compound & case & theory & remark & result \\
\hline
otherwise clean GaAs(110) & reaction CH3* + H* → CH4(g) (recombinative desorption) at two top atoms that face each other across a trough (Ga-CH3 and As-H), 1.35 nm² cell & rev-vdW-DF2//r2SCAN+rVV10 & not checked against measurements & reaction energy to the separated products -0.67 eV; ΔE_rxn (adsorbed products, before desorption) -0.81 eV; desorption energy of the gas-phase product 0.14 eV \\
SiH3CH3* ⟶ CH3* + SiH3* on Ni/Si-terminated NiSi(111) with a CO areal density of 8.6 per nm² & surface cell area 1.16 nm² & r2SCAN+rVV10//rev-vdW-DF2 & not checked against measurements; the surface itself rearranges; the layer rearranges into a higher form than its reference, and a lower one may exist & reaction energy at infinite separation of the adsorbed species -0.37 eV \\
CH2CHCH2* → CH2CHCH* + H* on the Al-terminated Ni2Al3(10-11) surface & - & r2SCAN+rVV10//rev-vdW-DF2 & not checked against measurements & reaction energy at infinite separation of the adsorbed species 0.07 eV \\
amorphous sp²-bonded BN & reaction B-N + HBr → B-Br + H-N of one molecule with one B-N bond, at one 1.44 Å bond picked for a low transition state, with the attacked B bonded to 3 N, and the leaving N to 3 B at angles of 106° and 112° to the bond & PBE0-D3(BJ) on r2SCAN+rVV10 geometries & the same calculation in r2SCAN+rVV10 missed its lab check on reaction energies; the glass is a bond-switching model; the molecule falls apart with no barrier; the attacked bond doesn't fully break & ΔE_rxn (vs. free molecule + empty glass, negative = favourable) -1.27 eV \\
NH2* → NH* + H* on the Al-terminated NiAl(100) surface & - & r2SCAN+rVV10//rev-vdW-DF2 & not checked against measurements & reaction energy at infinite separation of the adsorbed species 0.45 eV \\
SiBr2N(CH3)2* → SiBrN(CH3)2* + Br* on the Si-terminated Mo5Si3(110) surface & - & rev-vdW-DF2 & not checked against measurements & reaction energy at infinite separation of the adsorbed species -0.70 eV \\
glassy TeO2 & reaction Te-O + NH3 → Te-NH2 + H-O of one molecule with one Te-O bond, at a typical Te–O–Te linkage of 126°, breaking bond 1.99 Å, target Te bonded to 4 O, leaving O to 2 Te & r2SCAN on r2SCAN+rVV10 geometries & the same calculation in r2SCAN+rVV10 missed its lab check on reaction energies; a learned potential made the glass; other bonds change too & ΔE_rxn (vs. free molecule + empty glass, negative = favourable) 1.17 eV \\
porous OSG (SiCOH) with CH3/Si = 2/3 (Si27C18O45H54 cell) & reaction Si-CH3 + HBr → Si-Br + CH4 of one molecule with one Si-CH3 bond, at a typical Si–C linkage of 1.84 Å, target Si bonded to 3 O and 1 C, leaving C to 3 H and 1 Si, with Si–C–X angles of 110°, 111° and 111° & rev-vdW-DF2 on r2SCAN+rVV10 geometries & the same calculation in r2SCAN+rVV10 missed its lab check on reaction energies; the glass is a bond-switching model & E_products − E_reactants (free molecule and empty glass as reactants, byproduct removed to the gas phase) -0.90 eV \\
the reaction CHCCHCC* → CCCHCC* + H* on Al/Ru-terminated RuAl(110) & - & rev-vdW-DF2 & not checked against measurements & reaction energy at infinite separation of the adsorbed species 0.27 eV \\
surface reaction Al(CH3)3(ads) → Al(CH3)2(ads) + CH3(ads) on Al/Sc-terminated Al3Sc(111) with preadsorbed Sc at a coverage of 10.3 nm⁻² & surface cell area 1.16 nm² & optB88-vdW//rev-vdW-DF2 & this method puts whole depositions too far uphill; the surface itself rearranges; the program warned about an electronic state & reaction energy at infinite separation of the adsorbed species -0.15 eV \\
amorphous Si3N4 with 4.3 NH2 and 4.3 NH per nm² & reaction NH2* + H2O2 → OOH* + NH3 (surface group's replacement), 1.16 nm² supercell & RPBE//r2SCAN+rVV10 & not checked against measurements; its edge-sharing tetrahedra may be unusually reactive; one patch of a glass that a learned potential made & E_rxn (non-interacting reactants to non-interacting products) -0.30 eV; energy of the adsorbed products relative to the separated reactants, prior to desorption -0.29 eV; E_des of the gas-phase product -0.01 eV \\
the reaction N(CH3)2* → CH3NCH2* + H* on Co/Si-terminated CoSi(100) precovered with 12.8 Si per nm² & 1.17 nm² cell & optB88-vdW//rev-vdW-DF2 & not checked against measurements; the surface itself rearranges & reaction energy at infinite separation of the adsorbed species 0.13 eV \\
CH3C(CH2)(CH3)NH2(ads) → CH3C(CH2)2NH2(ads) + H(ads) on the Pt(111) surface & - & optB88-vdW//rev-vdW-DF2 & not checked against measurements & reaction energy at infinite separation of the adsorbed species -0.19 eV \\
the reaction cyclo[CH(SiI)CHCHCHCH]* → cyclo[CH(Si)CHCHCHCH]* + I* on Si-terminated ZrSi2(021) (axes c < a < b) & - & RPBE//rev-vdW-DF2 & not checked against measurements & reaction energy at infinite separation of the adsorbed species -1.08 eV \\
cleavage of SiH2Cl2* into SiHCl2* + H* on a CoSi2(111) slab terminated by Si and pre-covered by 1.8 PF3 per nm² & surface cell area 1.12 nm² & r2SCAN+rVV10//rev-vdW-DF2 & not checked against measurements & reaction energy at infinite separation of the adsorbed species -1.19 eV \\
hydroxylated α-Al2O3(0001) surface bearing 15.3 bridging OH per nm² & reaction O-Ta(NtBu)(NEt2)2* + H2O → O-Ta(NtBu)(NEt2)(OH)* + HNEt2 (co-reactant's ligand exchange; following O-H* + Ta(NtBu)(NEt2)3 → O-Ta(NtBu)(NEt2)2* + HNEt2; the grafted Ta is bonded to one O and two OH of the surface), 1.37 nm² supercell & r2SCAN+rVV10 & not checked against measurements & E_rxn (non-interacting reactants to non-interacting products) -0.36 eV; reaction energy from separated reactants to separated products at the most favorable site found -0.86 eV; energy of the adsorbed products relative to the separated reactants, prior to desorption -0.13 eV \\